Formula & System & Theory & Remark & Calculated smallest valence-to-conduction band gap at the same k-point [eV] & expt. \\
\hline
GaSb & under 1 GPa & WC & doubtful: the gap is so narrow that the bands may be crossed or inverted & 0.095 & GaSb (zinc blende, F-43m) at ambient pressure: band gap 0.73 eV (300 K, direct) \\